ordered PbS0.75Se0.25 (Pmmn); HSE06; volume per atom 27.3 Å³/atom
anti-ThCr2Si2-type La2BiO2, ruthenium on the bismuth site (Ru_{Bi}), 1 in every 5 substituted; PBEsol; DOS near EF (about ±0.4 eV) 0.427 states/eV per atom; spin polarization around the Fermi energy -12.40 %; total spin moment ms of the cell 0.286 Bohr magnetons; largest local spin magnetic moment μ_spin 0.409 Bohr magnetons
NbGa (I41/amd), (001) surface, 4.9 Å film; HSE06; vacuum work function 3.85 eV
Ca6IrAg5 (Cmmm); HSE06; DOS near EF (about ±0.4 eV) 0.471 states/eV per atom
(101) Zr2Ir surface (I4/mcm), thickness t = 8.5 Å; PBEsol; vacuum work function 3.79 eV
NiAl5, slab cut parallel to the (110) plane, thickness ~8 Å, Co replacing the outermost Al atoms; PBEsol+SOC; net magnetic moment μ 0.44 μ_B/atom
(110) TiFe2Al surface (Fm-3m), thickness t = 4.1 Å; r2SCAN (remark: doubtful); net magnetic moment μ 0.66 μ_B/atom
NiAu2In, slab cut parallel to the (100) plane, thickness ≈ 8 Å, indexed as {110} in the underlying tetragonal cell, Sn substituted for the outermost In; vdW-DF-C09; vacuum work function 4.74 eV
Cs4K4TeSe3 (I4mm); PET-OMat-S (machine-learned potential); K0 13 GPa
(10-10) Pd6Ge2S surface (P-62m), thickness t = 12.0 Å; HSE12s; DOS near EF (about ±0.2 eV) 0.343 states/eV per atom
Y4SiPTeSe (P2/m); r2SCAN; formation energy -1.69 eV per atom
ordered Sn0.2Si0.8C (Cm), nitrogen on the carbon site (N_{C}) (site 2 of 5), 1 in every 15 substituted; LDA (remark: doubtful: it includes the strain energy of another functional's geometry); energy of substitution -1.08 eV
Ti2RuAu (P4/mmm), (110) surface, 10.7 Å film; HSE06; vacuum work function 4.37 eV
K2SnTeO6 (R3), neutral oxygen monovacancy (V_{O}) (site 2 of 2), 30-atom supercell, elemental reference states; r2SCAN; defect formation energy 3.07 eV
MoRuIrO6 (P3m1); SevenNet-l3i5 (machine-learned potential); min. optical phonon freq. at Γ (imag. as negative) 121.8 cm^-1
LaTaN2O (Pmc21); r²SCAN+D3(BJ); reciprocal of the direction-averaged inverse hole effective mass 1.390 m₀
CdHgTe2 (Pm), In substituting for Hg (site 1 of 3), 1 in 6; PBEsol (remark: doubtful); energy of substitution 0.14 eV
rock-salt InAs (Fm-3m), iridium on the indium site (Ir_{In}), 1 in every 16 substituted; PET-MAD-S 1.6 (machine-learned potential); energy of substitution 0.24 eV
LaNbSi3 (P63/mmc); r2SCAN; lattice constant a 6.220 Å; c lattice constant 5.838 Å
GeTiTe3, neutral tellurium on the titanium site (Te_{Ti}) in a sheet, 30-atom supercell, elemental reference states; SevenNet-l3i5 (machine-learned potential); defect formation energy 2.06 eV
BiSeI (P21/m), 2D sheet, 1L; rVV10; formation energy -0.50 eV per atom
Sr4Cr3O10 (I4/mmm), nitrogen on the oxygen site (N_{O}) (site 2 of 4), 5% N-doped; PBEsol (remark: not the ground state); DOS near EF (about ±0.4 eV) 0.435 states/eV per atom; spin polarization around the Fermi energy 76.01 %; total spin moment ms of the cell 10.61 Bohr magnetons; largest local spin magnetic moment μ_spin 1.684 Bohr magnetons
PdSn5 (Fmmm), gold on the palladium site (Au_{Pd}), 1 in every 4 substituted; r2SCAN; energy of substitution 0.74 eV
BeZn6S4Te3 (Cm), neutral Be interstitial, 28-atom cell, from the pure elements; AM05 (remark: doubtful: it includes the strain energy of another functional's geometry); defect formation energy 2.46 eV